DFT results

We ran CCSD(T)//ωB97X-D3(BJ) on the gas-phase dissociative electron attachment e⁻ + SiHMe2 → SiMe2 + H⁻ (remark: not checked against measurements) and found that its thermochemical threshold energy at 0 K is 2.06 eV.
We ran B2GP-PLYP-D3(BJ)//ωB97X-D3(BJ) on the gas-phase ion-pair formation e⁻ + TaCl(OMe) → Ta(OMe)⁺ + Cl⁻ + e⁻ (remark: not checked against measurements; a ground state's spin is unsure) and found that its thermochemical threshold energy at 0 K is 8.41 eV.
When the gas-phase dissociative electron attachment e⁻ + GaMeEt → GaEt + CH3⁻ is calculated with CCSD(T)//ωB97X-D3(BJ) (remark: not checked against measurements), the thermochemical threshold energy at 0 K is 1.36 eV.
When the gas-phase dissociative ionization e⁻ + AsCl2(NHMe) → AsCl2⁺ + NHMe + 2 e⁻ is calculated with CCSD(T)//ωB97X-D3(BJ) (remark: not checked against measurements), the thermochemical threshold energy at 0 K is 11.45 eV.
When the gas-phase dissociative ionization e⁻ + GeMeBr3 → GeBr3 + CH3⁺ + 2 e⁻ is calculated with PBE0-D3(BJ)//ωB97X-D3(BJ) (remark: not checked against measurements), the thermochemical threshold energy at 0 K is 13.06 eV.
When the gas-phase ion-pair formation e⁻ + Zn(SMe) → Zn⁺ + SMe⁻ + e⁻ is calculated with PBE0-D3(BJ)//ωB97X-D3(BJ) (remark: not checked against measurements), the thermochemical threshold energy at 0 K is 8.62 eV.
We ran PBE0-D3(BJ)//ωB97X-D3(BJ) on the gas-phase ion-pair formation e⁻ + C3H6 → allyl⁺ + H⁻ + e⁻ (parent molecule: propene, allyl: allyl radical) (remark: not checked against measurements) and found that its thermochemical threshold energy at 0 K is 11.13 eV.
We ran PBE0-D3(BJ)//ωB97X-D3(BJ) on the cleavage of gaseous (CuBr)2 into the monomer anion CuBr⁻ and a neutral CuBr monomer upon electron capture (remark: not checked against measurements) and found that its thermochemical threshold energy at 0 K is 0.87 eV.
We ran B2GP-PLYP-D3(BJ)//ωB97X-D3(BJ) on the gas-phase dissociative ionization e⁻ + HOF → OF⁺ + H + 2 e⁻ (remark: not checked against measurements) and found that its thermochemical threshold energy at 0 K is 16.77 eV.
When the gas-phase ion-pair formation e⁻ + GaMe3(OH2) → GaMe2(OH2)⁺ + CH3⁻ + e⁻ is calculated with PBE0-D3(BJ)//ωB97X-D3(BJ) (remark: not checked against measurements), the thermochemical threshold energy at 0 K is 8.34 eV.
We ran ωB97M-V//ωB97X-D3(BJ) on the gas-phase dissociative electron attachment e⁻ + Ir(C5Me5)(C2H4)2 → Ir(C2H4)2⁻ + C5Me5 (remark: not checked against measurements) and found that its thermochemical threshold energy at 0 K is 3.21 eV.
When the gas-phase reaction e + TaO(OH)3 → Ta(OH)3 + O⁺ + 2e is calculated with r²SCAN-D4//ωB97X-D3(BJ) (remark: not checked against measurements), the thermochemical threshold energy at 0 K is 22.06 eV.
When the gas-phase dissociative electron attachment e⁻ + Mo(EtCp)2H → Mo(EtCp)H + EtCp⁻ is calculated with ωB97M-V//ωB97X-D3(BJ) (remark: not checked against measurements; a ground state's spin is unsure), the thermochemical threshold energy at 0 K is 3.33 eV.
We ran B2GP-PLYP-D3(BJ)//ωB97X-D3(BJ) on the gas-phase dissociative ionization e⁻ + Al(O)H → AlH + O⁺ + 2 e⁻ (remark: not checked against measurements) and found that its thermochemical threshold energy at 0 K is 18.91 eV.
When the gas-phase dissociative ionization e⁻ + Zr(NHMe)(OMe)3 → Zr(OMe)3 + NHMe⁺ (rearranged) + 2 e⁻ is calculated with r²SCAN-D4//ωB97X-D3(BJ) (remark: not checked against measurements), the thermochemical threshold energy at 0 K is 9.82 eV.
We ran B2GP-PLYP-D3(BJ)//ωB97X-D3(BJ) on dissociative ionization of gas-phase BrF2 by electron impact to give BrF⁺ + F + 2e⁻ (remark: not checked against measurements) and found that its thermochemical threshold energy at 0 K is 12.86 eV.
We ran PBE0-D3(BJ)//ωB97X-D3(BJ) on the gas-phase dissociative electron attachment e⁻ + SbMe3 → SbMe2 + CH3⁻ (remark: not checked against measurements) and found that its thermochemical threshold energy at 0 K is 2.53 eV.
We ran B2GP-PLYP-D3(BJ)//ωB97X-D3(BJ) on the gas-phase ion-pair formation e⁻ + Ru(allyl)(CO)3 → Ru(CO)3⁻ + allyl⁺ + e⁻ (remark: not checked against measurements) and found that its thermochemical threshold energy at 0 K is 8.65 eV.
When the C2H4⁺ + TaCl5 + 2e⁻ fragmentation channel of gas-phase TaCl5(C2H4) under electron impact is calculated with r²SCAN-D4//ωB97X-D3(BJ) (remark: not checked against measurements), the thermochemical threshold energy at 0 K is 10.43 eV.
We ran r²SCAN-D4//ωB97X-D3(BJ) on O atom elimination from CrOBr upon gas-phase electron capture to leave the CrBr⁻ anion (remark: not checked against measurements; a ground state's spin is unsure) and found that its thermochemical threshold energy at 0 K is 3.89 eV.
We ran ωB97M-V//ωB97X-D3(BJ) on the loss of Cl⁻ from SbCl2 on gas-phase electron attachment to leave neutral SbCl (remark: not checked against measurements) and found that its thermochemical threshold energy at 0 K is -0.36 eV.
When the gas-phase dissociative ionization e⁻ + P(OH)3 → P(OH)2 + OH⁺ + 2 e⁻ is calculated with PBE0-D3(BJ)//ωB97X-D3(BJ) (remark: not checked against measurements), the thermochemical threshold energy at 0 K is 17.28 eV.
When the gas-phase ion-pair formation e⁻ + Ru(EtCp)Et → Ru(EtCp)⁺ + C2H5⁻ + e⁻ is calculated with B2GP-PLYP-D3(BJ)//ωB97X-D3(BJ) (remark: not checked against measurements), the thermochemical threshold energy at 0 K is 8.97 eV.
We ran PBE0-D3(BJ)//ωB97X-D3(BJ) on gas-phase dissociative attachment (e + GeH3(NCO) → NCO + GeH3⁻) (remark: not checked against measurements) and found that its thermochemical threshold energy at 0 K is 2.54 eV.